Calculated properties

a collision-limit estimate on r2SCAN-D4//PBE0-D3(BJ) predicts that the gas-phase reaction WOCl4(py) → WOCl4 + pyridine (py: pyridine) (remark: not checked against measurements) has an upper limit of log10 k∞ (k∞ in s⁻¹) at 200 °C of 8.8, an upper limit of log10 k∞ (k∞ in s⁻¹) at 300 °C of 10.5 and an upper limit of log10 k∞ (k∞ in s⁻¹) at 400 °C of 11.7. a collision-limit estimate on CCSD(T)//PBE0-D3(BJ) gives the gas-phase reaction BH2(nPr) → BH2 + nPr (remark: not checked against measurements) an upper limit of log10 k∞ (k∞ in s⁻¹) at 200 °C of -28.0, an upper limit of log10 k∞ (k∞ in s⁻¹) at 300 °C of -19.9 and an upper limit of log10 k∞ (k∞ in s⁻¹) at 400 °C of -14.2. a collision-limit estimate on r2SCAN-D4//PBE0-D3(BJ) predicts that the gas-phase reaction AsCl2(NiPr2) → AsCl2 + NiPr2 (remark: not checked against measurements) has an upper limit of log10 k∞ (k∞ in s⁻¹) at 200 °C of -4.4, an upper limit of log10 k∞ (k∞ in s⁻¹) at 300 °C of -0.1 and an upper limit of log10 k∞ (k∞ in s⁻¹) at 400 °C of 2.9. a collision-limit estimate on ωB97M(2)//PBE0-D3(BJ) gives the gas-phase reaction As(SH)3 → As(SH)2 + SH (remark: not checked against measurements) an upper limit of log10 k∞ (k∞ in s⁻¹) at 200 °C of -8.7, an upper limit of log10 k∞ (k∞ in s⁻¹) at 300 °C of -4.0 and an upper limit of log10 k∞ (k∞ in s⁻¹) at 400 °C of -0.8. a collision-limit estimate on r2SCAN-D4//PBE0-D3(BJ) predicts that the gas-phase reaction AuMe(thf) → AuMe + THF (thf: tetrahydrofuran) (remark: not checked against measurements) has an upper limit of log10 k∞ (k∞ in s⁻¹) at 200 °C of 7.9, an upper limit of log10 k∞ (k∞ in s⁻¹) at 300 °C of 9.6 and an upper limit of log10 k∞ (k∞ in s⁻¹) at 400 °C of 10.8. a collision-limit estimate on ωB97M(2)//PBE0-D3(BJ) predicts that the gas-phase reaction GaBr3(SMe2) → GaBr3 + Me2S (remark: not checked against measurements) has an upper limit of log10 k∞ (k∞ in s⁻¹) at 200 °C of 6.3, an upper limit of log10 k∞ (k∞ in s⁻¹) at 300 °C of 8.4 and an upper limit of log10 k∞ (k∞ in s⁻¹) at 400 °C of 9.8. a collision-limit estimate on ωB97M(2)//PBE0-D3(BJ) predicts that the gas-phase reaction Mo(iPr-amd)3 → Mo(iPr-amd)2 + iPr-amd (iPr-amd: N,N'-diisopropylacetamidinato) (remark: not checked against measurements) has an upper limit of log10 k∞ (k∞ in s⁻¹) at 200 °C of -20.9, an upper limit of log10 k∞ (k∞ in s⁻¹) at 300 °C of -13.3 and an upper limit of log10 k∞ (k∞ in s⁻¹) at 400 °C of -8.0. a collision-limit estimate on CCSD(T)//PBE0-D3(BJ) gives the gas-phase reaction SnCl3(OtBu) → SnCl2(OtBu) + Cl (remark: not checked against measurements) an upper limit of log10 k∞ (k∞ in s⁻¹) at 200 °C of -21.6, an upper limit of log10 k∞ (k∞ in s⁻¹) at 300 °C of -14.8 and an upper limit of log10 k∞ (k∞ in s⁻¹) at 400 °C of -10.1. a collision-limit estimate on r2SCAN-D4//PBE0-D3(BJ) predicts that the gas-phase reaction SnMe3(OiPr) → SnMe3 + OiPr (remark: not checked against measurements) has an upper limit of log10 k∞ (k∞ in s⁻¹) at 200 °C of -16.8, an upper limit of log10 k∞ (k∞ in s⁻¹) at 300 °C of -10.5 and an upper limit of log10 k∞ (k∞ in s⁻¹) at 400 °C of -6.1. a collision-limit estimate on CCSD(T)//PBE0-D3(BJ) predicts that the gas-phase reaction LuF3 → LuF2 + F (remark: not checked against measurements) has an upper limit of log10 k∞ (k∞ in s⁻¹) at 200 °C of -51.6, an upper limit of log10 k∞ (k∞ in s⁻¹) at 300 °C of -39.7 and an upper limit of log10 k∞ (k∞ in s⁻¹) at 400 °C of -31.3. a collision-limit estimate on PBE0-D3(BJ) gives the gas-phase reaction Ga(iPr)3 → Ga(iPr)2 + iPr (remark: not checked against measurements) an upper limit of log10 k∞ (k∞ in s⁻¹) at 200 °C of -7.5, an upper limit of log10 k∞ (k∞ in s⁻¹) at 300 °C of -2.6 and an upper limit of log10 k∞ (k∞ in s⁻¹) at 400 °C of 0.9. a collision-limit estimate on PBE0-D3(BJ) predicts that the gas-phase reaction WCl5(SMe) → WCl5 + SMe (remark: not checked against measurements; spin-orbit coupling is treated only roughly) has an upper limit of log10 k∞ (k∞ in s⁻¹) at 200 °C of 2.7, an upper limit of log10 k∞ (k∞ in s⁻¹) at 300 °C of 5.4 and an upper limit of log10 k∞ (k∞ in s⁻¹) at 400 °C of 7.3. a collision-limit estimate on ωB97M(2)//PBE0-D3(BJ) gives the gas-phase reaction TiI(OMe)3 → Ti(OMe)3 + I (remark: not checked against measurements) an upper limit of log10 k∞ (k∞ in s⁻¹) at 200 °C of -12.8, an upper limit of log10 k∞ (k∞ in s⁻¹) at 300 °C of -7.3 and an upper limit of log10 k∞ (k∞ in s⁻¹) at 400 °C of -3.4. a collision-limit estimate on ωB97M-V//PBE0-D3(BJ) predicts that the gas-phase reaction [InCl2(OEt)]2 → 2 InCl2(OEt) (remark: not checked against measurements) has an upper limit of log10 k∞ (k∞ in s⁻¹) at 200 °C of -6.7, an upper limit of log10 k∞ (k∞ in s⁻¹) at 300 °C of -1.9 and an upper limit of log10 k∞ (k∞ in s⁻¹) at 400 °C of 1.4. a collision-limit estimate on ωB97M(2)//PBE0-D3(BJ) predicts that the gas-phase reaction WF5(NiPr2) → WF5 + NiPr2 (remark: not checked against measurements) has an upper limit of log10 k∞ (k∞ in s⁻¹) at 200 °C of -12.8, an upper limit of log10 k∞ (k∞ in s⁻¹) at 300 °C of -7.0 and an upper limit of log10 k∞ (k∞ in s⁻¹) at 400 °C of -2.8. a collision-limit estimate on CCSD(T)//PBE0-D3(BJ) predicts that the gas-phase reaction SiEt3 → SiEt2 + Et (remark: not checked against measurements) has an upper limit of log10 k∞ (k∞ in s⁻¹) at 200 °C of -7.3, an upper limit of log10 k∞ (k∞ in s⁻¹) at 300 °C of -2.6 and an upper limit of log10 k∞ (k∞ in s⁻¹) at 400 °C of 0.7. a collision-limit estimate on ωB97M-V//PBE0-D3(BJ) gives the gas-phase reaction Sn(allyl)2 → Sn(allyl) + allyl (remark: not checked against measurements) an upper limit of log10 k∞ (k∞ in s⁻¹) at 200 °C of -0.9, an upper limit of log10 k∞ (k∞ in s⁻¹) at 300 °C of 2.5 and an upper limit of log10 k∞ (k∞ in s⁻¹) at 400 °C of 5.0. a collision-limit estimate on ωB97M(2)//PBE0-D3(BJ) predicts that the gas-phase reaction Sc(hmds)3 → Sc(hmds)2 + hmds (hmds: bis(trimethylsilyl)amido) (remark: not checked against measurements) has an upper limit of log10 k∞ (k∞ in s⁻¹) at 200 °C of -30.6, an upper limit of log10 k∞ (k∞ in s⁻¹) at 300 °C of -21.3 and an upper limit of log10 k∞ (k∞ in s⁻¹) at 400 °C of -14.8. a collision-limit estimate on ωB97M-V//PBE0-D3(BJ) predicts that the gas-phase reaction SiMe3(SiMe3) → SiMe3 + SiMe3 (remark: not checked against measurements) has an upper limit of log10 k∞ (k∞ in s⁻¹) at 200 °C of -17.9, an upper limit of log10 k∞ (k∞ in s⁻¹) at 300 °C of -11.4 and an upper limit of log10 k∞ (k∞ in s⁻¹) at 400 °C of -6.8. a collision-limit estimate on ωB97M(2)//PBE0-D3(BJ) gives the gas-phase reaction SnF3 → SnF2 + F (remark: not checked against measurements) an upper limit of log10 k∞ (k∞ in s⁻¹) at 200 °C of -11.1, an upper limit of log10 k∞ (k∞ in s⁻¹) at 300 °C of -6.3 and an upper limit of log10 k∞ (k∞ in s⁻¹) at 400 °C of -2.9. a collision-limit estimate on ωB97M-V//PBE0-D3(BJ) gives the gas-phase reaction TiCl(NMe2)3 → TiCl(NMe2)2 + NMe2 (remark: not checked against measurements; unsure, as CCSD(T) disagrees) an upper limit of log10 k∞ (k∞ in s⁻¹) at 200 °C of -13.9, an upper limit of log10 k∞ (k∞ in s⁻¹) at 300 °C of -7.9 and an upper limit of log10 k∞ (k∞ in s⁻¹) at 400 °C of -3.7. a collision-limit estimate on ωB97M(2)//PBE0-D3(BJ) gives the gas-phase reaction InCpCl2 → InCl2 + Cp (remark: not checked against measurements) an upper limit of log10 k∞ (k∞ in s⁻¹) at 200 °C of -5.3, an upper limit of log10 k∞ (k∞ in s⁻¹) at 300 °C of -0.9 and an upper limit of log10 k∞ (k∞ in s⁻¹) at 400 °C of 2.2. a collision-limit estimate on PBE0-D3(BJ) gives the gas-phase reaction Ag(dmp) → Ag + dmp (dmp: 3-dimethylaminopropyl) (remark: not checked against measurements) an upper limit of log10 k∞ (k∞ in s⁻¹) at 200 °C of -0.9, an upper limit of log10 k∞ (k∞ in s⁻¹) at 300 °C of 2.3 and an upper limit of log10 k∞ (k∞ in s⁻¹) at 400 °C of 4.6. a collision-limit estimate on ωB97M(2)//PBE0-D3(BJ) predicts that the gas-phase reaction In(NH2) → In + NH2 (remark: not checked against measurements; spin-orbit coupling is treated only roughly) has an upper limit of log10 k∞ (k∞ in s⁻¹) at 200 °C of -17.9, an upper limit of log10 k∞ (k∞ in s⁻¹) at 300 °C of -12.1 and an upper limit of log10 k∞ (k∞ in s⁻¹) at 400 °C of -8.0.